Task: estimate the r2SCAN-D4//ωB97X-D3(BJ) result for the gas-phase ligand exchange TiBr4 + Al(C2H5)3 → Ti(C2H5)Br3 + Al(C2H5)2Br (remark: not checked against measurements).
Answer: reaction enthalpy at 298 K -22.4 kJ/mol

Q: What does PW6B95-D3(BJ)//ωB97X-D3(BJ) give for the gas-phase reaction HN(CH3)2 + SiCl(OSiH3)3 → HCl + Si(OSiH3)3(N(CH3)2) (second reactant: a molecular model of a chloride; surface modeled: silica) (remark: not checked against measurements)?
A: The reaction enthalpy at 298 K is 27.2 kJ/mol.

Task: estimate the ωB97M-V//PBE0-D3(BJ) result for the gas-phase reaction Si(iBu)4 → SiH(iBu)3 + Me2C=CH2 (remark: not checked against measurements).
Answer: reaction enthalpy at 298 K 111.1 kJ/mol, Gibbs energy of reaction at 298 K and 1 bar 51 kJ/mol, Gibbs energy of reaction at 500 K and 1 bar 9 kJ/mol and Gibbs energy of reaction at 700 K and 1 bar -32 kJ/mol

Q: What does ωB97M(2)//PBE0-D3(BJ) give for the gas-phase reaction Si(OMe)3(StBu) → Si(OMe)3(SH) + Me2C=CH2 (remark: not checked against measurements)?
A: The reaction enthalpy at 298 K is 78.7 kJ/mol.

Q: What does CCSD(T)//ωB97X-D3(BJ) give for the protonolysis channel of the gas-phase TiCl4 + HN(CH3)2 reaction leading to Ti(N(CH3)2)Cl3 + HCl (remark: the same calculation in ωB97M-V missed its lab check on transition metals' reaction enthalpies)?
A: The reaction enthalpy at 298 K is 18.0 kJ/mol.

Task: estimate the PBE0-D3(BJ)//ωB97X-D3(BJ) (ωB97X-V for some structures) result for the gas-phase reaction of Ni(dmap)2 with atomic hydrogen to give Ni(CH3N(CH3)CHCH(CH3)O)(dmap) and H2 (dmap: 1-dimethylamino-2-propoxide) (remark: the same calculation in ωB97M-V missed its lab check on transition metals' reaction enthalpies; spin-contaminated).
Answer: reaction enthalpy at 298 K -56.6 kJ/mol

Q: What does r2SCAN-D4//PBE0-D3(BJ) give for the gas-phase reaction Ru(tmm)(CO)3 → Ru(CO)3 + tmm (tmm: trimethylenemethane) (remark: not checked against measurements; a species has a lower, rearranged form)?
A: The reaction enthalpy at 298 K is 402.3 kJ/mol.

Task: estimate the ωB97M-V//PBE0-D3(BJ) result for the gas-phase reaction cyclo[C(CH2CH3)CH2CH2CHCHCH] → cyclo[C(CHCH3)CH2CHCHCHCH] + H2 (remark: not checked against measurements).
Answer: reaction enthalpy at 298 K 110.5 kJ/mol

Q: What does CCSD(T)//ωB97X-D3(BJ) give for the gas-phase ligand-exchange reaction MoCl4 + Zn(C2H5)2 → Mo(C2H5)Cl3 + Zn(C2H5)Cl (remark: not checked against measurements)?
A: The reaction enthalpy at 298 K is -66.7 kJ/mol.

Q: What does ωB97M-V//ωB97X-D3(BJ) give for the gas-phase reaction CH3CH2SH + cyclo[OSiH2OSiH2OSiH2] → CH3CH2SSiH2OSiH2OSiH2OH (second reactant: a molecular model of a siloxane ring of three Si; surface modeled: silica) (remark: not checked against measurements)?
A: The reaction enthalpy at 298 K is 23.5 kJ/mol, the Gibbs energy of reaction at 100 °C and 1 bar is 80.1 kJ/mol, the Gibbs energy of reaction at 200 °C and 1 bar is 96.0 kJ/mol, the Gibbs energy of reaction at 300 °C and 1 bar is 111.9 kJ/mol and the Gibbs energy of reaction at 400 °C and 1 bar is 127.7 kJ/mol.

Q: What does r2SCAN-D4//ωB97X-D3(BJ) give for the gas-phase ligand-exchange reaction ZnCl2 + Al(C2H5)3 → Zn(C2H5)Cl + Al(C2H5)2Cl (remark: not checked against measurements)?
A: The reaction enthalpy at 298 K is -54.2 kJ/mol.

Task: estimate the r2SCAN-D4//PBE0-D3(BJ) result for the gas-phase reaction V(NtBu)(NMe2)3 → V(NtBu)H(NMe2)2 + MeN=CH2 (remark: not checked against measurements).
Answer: reaction enthalpy at 298 K 186.7 kJ/mol

Task: estimate the PW6B95-D3(BJ)//ωB97X-D3(BJ) result for the gas-phase abstraction reaction of TiCl4 with SiCl3 to give TiCl3 and SiCl4 (remark: the same calculation in ωB97M-V missed its lab check on transition metals' reaction enthalpies).
Answer: reaction enthalpy at 298 K -89.0 kJ/mol

Task: estimate the PBE0-D3(BJ)//ωB97X-D3(BJ) result for the gas-phase oxidative addition Ru(CO)3 + H2 → RuH2(CO)3 (remark: the same calculation in ωB97M-V missed its lab check on transition metals' reaction enthalpies).
Answer: reaction enthalpy at 298 K -122.8 kJ/mol

Task: estimate the r2SCAN+rVV10//PBE0-D3(BJ) result for the gas-phase reaction Al(dmap)I2 → Al(CH3N(CH2)CH3)I2 + CH3CHO (dmap: 1-dimethylamino-2-propoxide) (remark: not checked against measurements).
Answer: reaction enthalpy at 298 K 269.9 kJ/mol

Q: What does PW6B95-D3(BJ)//ωB97X-D3(BJ) give for the gas-phase ligand exchange MoO2Br2 + Al(CH3)3 → MoO2(CH3)Br + Al(CH3)2Br (remark: not checked against measurements)?
A: The reaction enthalpy at 298 K is -43.5 kJ/mol.

Task: estimate the r2SCAN-D4//PBE0-D3(BJ) result for the gas-phase reaction AlHI2 → AlHI + I (remark: not checked against measurements).
Answer: reaction enthalpy at 298 K 326.3 kJ/mol

Q: What does PBE0-D3(BJ)//ωB97X-D3(BJ) give for the gas-phase protolysis InF3 + N2H4 → In(NH2NH)F2 + HF?
A: The reaction enthalpy at 298 K is 26.9 kJ/mol.

Q: What does PW6B95-D3(BJ)//ωB97X-D3(BJ) give for the gas-phase reaction Hf(N(CH3)2)3Cp + SiH3OH → Hf(N(CH3)2)3(OSiH3) + CpH (second reactant: a molecular model of a lone silanol, in its smallest model; surface modeled: silica) (remark: not checked against measurements)?
A: The reaction enthalpy at 298 K is -7.5 kJ/mol.

Q: What does r2SCAN-D4//ωB97X-D3(BJ) give for the gas-phase oxidative addition Ir(EtCp) + HI → IrH(EtCp)I (remark: the same calculation in ωB97M-V missed its lab check on transition metals' reaction enthalpies; strong spin-orbit coupling is left out)?
A: The reaction enthalpy at 298 K is -388.3 kJ/mol.

Q: What does ωB97M-V//PBE0-D3(BJ) give for the gas-phase reaction MoOCl → MoCl + O (remark: not checked against measurements)?
A: The reaction enthalpy at 298 K is 589.6 kJ/mol.

Task: estimate the PBE0-D3(BJ) result for the gas-phase reaction Al(CH3CH(CH2)CH3)F2 → AlF2 + CH3CH(CH2)CH3 (remark: not checked against measurements).
Answer: reaction enthalpy at 298 K 325.3 kJ/mol and reaction entropy at 298 K and 1 bar 185 J/(mol K)

Task: estimate the r2SCAN+rVV10//PBE0-D3(BJ) result for the gas-phase reaction SiH(CH3)3 → Si(CH3)3 + H (remark: not checked against measurements).
Answer: reaction enthalpy at 298 K 375.8 kJ/mol

Q: What does ωB97M-V//ωB97X-D3(BJ) give for the gas-phase abstraction reaction of RhCl(PF3)2 with SiCl3 to give Rh(PF3)2 and SiCl4 (remark: this method missed its lab check on transition metals' reaction enthalpies)?
A: The reaction enthalpy at 298 K is -111.5 kJ/mol, the Gibbs energy of reaction at 100 °C and 1 bar is -107.2 kJ/mol, the Gibbs energy of reaction at 200 °C and 1 bar is -106.5 kJ/mol, the Gibbs energy of reaction at 300 °C and 1 bar is -105.9 kJ/mol and the Gibbs energy of reaction at 400 °C and 1 bar is -105.4 kJ/mol.